DFT results

Task: estimate the LDA result for TaTiIr10 [Pmmm].
Answer: density of states within about 0.4 eV of the Fermi level 0.767 states/eV per atom

Task: estimate the PBEsol result for orthorhombic GaNiMgO4 [Imma, no. 74] (+0.5% isotropic strain within the (100) plane).
Answer: density of states within about 0.4 eV of the Fermi level 0.247 states/eV per atom, spin polarisation near the Fermi level 60.64 %, largest spin moment on one atom 0.727 μB, energy relative to the unstrained cell 0.449 meV/atom and mean in-plane stress, positive in tension 1.702 GPa

Task: estimate the OFR2 result for tetragonal AlPt12Fe3 [P4/mmm, no. 123] (remark: not the ground state).
Answer: density of states within about 0.4 eV of the Fermi level 0.889 states/eV per atom, spin polarisation near the Fermi level -23.96 % and largest spin moment on one atom 3.313 μB

Q: What does LDA give for orthorhombic IrMo [Pmma, no. 51]?
A: The density of states within about 0.4 eV of the Fermi level is 0.682 states/eV per atom.